{"formula": "Ag1 O5 Se1 Tl1", "sg": "No. 15", "xc": "r2SCAN meta-GGA", "avg. Bader charge (Tl) [e]": 1.68, "avg. Bader charge (Ag) [e]": 0.77, "avg. Bader charge (Se) [e]": 2.93, "avg. Bader charge (O) [e]": -1.08}
{"formula": "Ga2 Ti3 V3", "sg": "No. 155", "xc": "r2SCAN meta-GGA", "Ti 3d PDOS per atom integrated over occupied states": 2.9, "occupied Ti 3d band center relative to the Fermi level [eV]": -1.53, "V 3d PDOS per atom integrated over occupied states": 3.9, "occupied V 3d band center relative to the Fermi level [eV]": -1.47, "Ga 4s PDOS per atom integrated over occupied states": 1.2, "occupied Ga 4s band center relative to the Fermi level [eV]": -7.13}
{"formula": "Al1 Ba8", "sg": "No. 139", "xc": "r2SCAN meta-GGA", "atomic volume [Å^3/atom]": 58.4}
{"formula": "Mo14 Nb1 V1", "sg": "No. 65", "xc": "r2SCAN meta-GGA", "resistivity–mean free path product along the worst axis [×10⁻¹⁶ Ω m²]": 8.36}
{"formula": "Hg2W2O7", "sg": "P2/c", "xc": "r2SCAN meta-GGA", "atomic volume [Å^3/atom]": 15.2}
{"formula": "Ag1 Mn1 O1 Te1", "sg": "No. 129", "xc": "r2SCAN meta-GGA", "Im ε_inter at ħω = 3 eV": 7.7, "Im ε_inter at ħω = 5 eV": 6.4}
{"formula": "Cu2SiTe3", "sg": "Cc", "xc": "r²SCAN+rVV10", "electron effective mass [m_e]": 0.34}
{"formula": "F8 Fe2 Hf1", "sg": "No. 121", "xc": "r²SCAN+U", "pressure coefficient of the band gap dE_g/dP [meV/GPa]": -2.6, "calculated volume deformation potential of the band gap aV [eV]": 0.32, "calculated direct band gap deformation potential ∂Eg,dir/∂ln V [eV]": 0.32, "logarithmic derivative of the magnetic moment with respect to volume": 0.03, "bulk modulus −V(∂P/∂V) [GPa]": 121}